{"compound": "rhombohedral Ga3Al2N3P2", "space_group": "R3m", "method": "PET-OMAD-S (machine-learned potential)", "heat of formation [eV/atom]": -0.51}
{"compound": "hexagonal Zr3IrNi2Zn3", "space_group": "P-62m", "method": "DFT (r2SCAN)", "heat of formation [eV/atom]": -0.50}
{"compound": "trigonal Sn2TiS2Se4", "space_group": "P3m1", "method": "HSE06+D3(BJ)", "heat of formation [eV/atom]": -0.76}
{"compound": "orthorhombic ZrTi2O", "space_group": "Imma", "method": "DFT (LDA)", "remark": "doubtful: the cells may differ in a second way, such as a distortion that only some of them made, so their differences needn't come from the stated change", "heat of formation [eV/atom]": -1.68}
{"compound": "orthorhombic YAlB", "space_group": "Cmcm", "method": "hybrid DFT (HSE06)", "heat of formation [eV/atom]": -0.28}
{"compound": "monoclinic In3BP2Sb2", "space_group": "Cm", "method": "hybrid DFT (HSE06)", "heat of formation [eV/atom]": 0.08}
{"compound": "InCu2PSe4", "space_group": "I-42m", "method": "hybrid DFT (HSE06)", "heat of formation [eV/atom]": -0.20}
{"compound": "orthorhombic PdPtSn2", "space_group": "Pmn21", "method": "MACE-MPA-0 (machine-learned potential)", "heat of formation [eV/atom]": -0.54}
{"compound": "tetragonal Sr3CaS4", "space_group": "P4/mmm", "method": "DFT-PBEsol", "heat of formation [eV/atom]": -2.20}
{"compound": "TaRh2Al", "space_group": "Fm-3m", "method": "MACE-MPA-0 (machine-learned potential)", "heat of formation [eV/atom]": -0.71}
{"compound": "orthorhombic Sc3GaO", "space_group": "Pmmm", "method": "DFT-PBEsol", "heat of formation [eV/atom]": -1.52}
{"compound": "trigonal Ga3AlAs2Sb2", "space_group": "P3m1", "method": "DFT (r2SCAN)", "heat of formation [eV/atom]": -0.34}
{"compound": "tetragonal VPd", "space_group": "P4/nmm", "method": "SCAN", "remark": "doubtful: it includes the strain energy of another functional's geometry", "heat of formation [eV/atom]": -0.24}
{"compound": "trigonal CsYCdBr6", "space_group": "P312", "method": "DFT-PBEsol", "heat of formation [eV/atom]": -1.69}
{"compound": "trigonal InAl3As4", "space_group": "P3m1", "method": "DFT (r2SCAN)", "heat of formation [eV/atom]": -0.55}
{"compound": "monoclinic Zr2Co2FeNi", "space_group": "C2/m", "method": "hybrid DFT (HSE06)", "remark": "doubtful", "heat of formation [eV/atom]": -0.26}
{"compound": "orthorhombic Mg3ZrTi2Pd6", "space_group": "Immm", "method": "DFT-PBEsol", "heat of formation [eV/atom]": -0.63}
{"compound": "Na3H2At", "space_group": "I4/mmm", "method": "rev-vdW-DF2", "heat of formation [eV/atom]": -0.57}
{"compound": "tetragonal LaRhGa5", "space_group": "P4/mmm", "method": "MS1", "heat of formation [eV/atom]": -0.62}
{"compound": "orthorhombic KRbMg2Ag2Te4", "space_group": "C222", "method": "PBEsol+D3(BJ)", "heat of formation [eV/atom]": -0.72}
{"compound": "hexagonal ZrTa2SiC2", "space_group": "P63mc", "method": "DFT (LDA)", "remark": "doubtful: it includes the strain energy of another functional's geometry", "heat of formation [eV/atom]": -0.72}
{"compound": "tetragonal SrIn2", "space_group": "I41/amd", "method": "r²SCAN+SOC", "heat of formation [eV/atom]": -0.53}
{"compound": "orthorhombic BeZn3S2Se2", "space_group": "Amm2", "method": "DFT (r2SCAN)", "heat of formation [eV/atom]": -0.93}
{"compound": "tetragonal CaPtAu2", "space_group": "P4/mmm", "method": "MACE-MPA-0 (machine-learned potential)", "heat of formation [eV/atom]": -0.55}
{"compound": "NbMo5Ir2", "space_group": "P-4m2", "method": "vdW-DF", "remark": "doubtful: it includes the strain energy of another functional's geometry", "heat of formation [eV/atom]": -0.13}
{"compound": "Pd6InSb", "space_group": "P-6m2", "method": "MS2", "remark": "doubtful: it includes the strain energy of another functional's geometry", "heat of formation [eV/atom]": -0.46}
{"compound": "tetragonal Cs5AuI4", "space_group": "I4/mmm", "method": "DFT (r2SCAN)", "heat of formation [eV/atom]": -1.57}
{"compound": "monoclinic Na3AgAu2C6", "space_group": "C2/m", "method": "DFT-PBEsol", "heat of formation [eV/atom]": 0.37}
{"compound": "cubic Ca6Sn2NF", "space_group": "Fm-3m", "method": "mBEEF", "heat of formation [eV/atom]": -1.33}
{"compound": "monoclinic ZrTaWMo", "space_group": "Pm", "method": "r²SCAN+rVV10", "heat of formation [eV/atom]": 0.07}
{"compound": "cubic V6GeSn", "space_group": "Pm-3", "method": "DFT (r2SCAN)", "heat of formation [eV/atom]": -0.23}
{"compound": "monoclinic GaAl3AsP2Sb", "space_group": "Cm", "method": "DFT-PBEsol", "heat of formation [eV/atom]": -0.35}